Calculated properties

Crystal & Space group & System & experiment & Method & Remark & Result \\
\hline
ScBN2 & Amm2 & - & - & rev-vdW-DF2 & - & N(E) within ~0.4 eV of E$_F$ 0.102 states/eV per atom \\
α-calcium & - & - & - & RPBE & - & N(E) within ~0.2 eV of E$_F$ 1.319 states/eV per atom \\
MnP-type NiSi & Pnma & - & band gap = 0 eV (metallic, no gap) & SCAN & - & calculated bandgap 0.00 eV \\
Mn6CuAlC2 & P4/mmm & - & - & PBEsol & - & lattice constant a 3.764 Å; cell parameter along the c axis 7.557 Å; density 6.890 g/cm³; avg. NN distance r$_{NN}$ 2.037 Å \\
Ga$_2$InAs$_2$Sb & P3m1 & +2% biaxial strain in the (10-10) plane & - & LDA & - & cell parameter along the c axis 10.46 Å; density 5.492 g/cm³; avg. NN distance r$_{NN}$ 2.521 Å; shortest bond length from As to its first coordination sphere 2.451 Å; longest As bond length in the first coordination shell 2.654 Å; out-of-plane strain normal to (10-10) -1.378 % \\
scandium niobate & P2$_1$ & on the lattice of YNbO4 & - & PBEsol & - & elastic Debye temperature θ$_D$ 525.7 K \\
hexagonal gallium telluride & P6$_3$/mmc & - & - & LDA & doubtful: it includes the strain energy of another functional's geometry & ΔE relative to P-6m2 0.48 meV/atom \\
ZnCdMgS$_3$ & P3m1 & - & - & PBE+D3(BJ) & - & hole conductivity effective mass (directional harmonic mean) 0.461 m0 \\
GaIn$_3$As$_4$ & Amm2 & - & - & PET-OMat-S (machine-learned potential) & - & polycrystalline shear modulus in the Voigt-Reuss-Hill approximation 26.59 GPa; Hill-averaged Young's modulus 67.81 GPa; Voigt-Reuss-Hill Poisson ratio ν$_{VRH}$ 0.275; Vickers hardness H$_V$ from an empirical formula 4.015 GPa; speed of sound (longitudinal, polycrystalline) 4.038 km/s; S-wave velocity of the polycrystalline material 2.249 km/s \\
Na4Ag4SeSTe2 & I4mm & +2.4% biaxial strain in the (001) plane & - & PBEsol & - & cell volume per atom 23.1 A^3/atom \\
HfTiCN & P4/mmm & - & - & r²SCAN & - & frequency of the lowest Γ-point optical mode (negative values denote imaginary frequencies) 219.2 cm⁻¹ \\
WReS$_2$Se$_2$ & P-6m2 & +2% uniaxial strain along [1-100] & - & PBE+D3(BJ) & - & cell volume per atom 18.3 A^3/atom \\
Al$_2$AsSb & R3m & -0.5% biaxial strain in the (0001) plane & - & PBEsol & - & E$_{strain}$ 0.551 meV/atom; average in-plane normal stress (+ tensile, − compressive) -0.652 GPa \\
D022 TiAl3 & I4/mmm & - & - & PBE & - & N(E) within ~0.2 eV of E$_F$ 0.440 states/eV per atom; average band velocity magnitude at E$_F$ 4.599 10⁵ m/s \\
MgCaBaTeO$_6$ & F-43m & - & - & PBE+D3(BJ) & - & m$_e$* 0.33 m0 \\
InGa2PAs2 & P3m1 & - & - & PET-OMat-S (machine-learned potential) & - & cell volume per atom 24.7 A^3/atom \\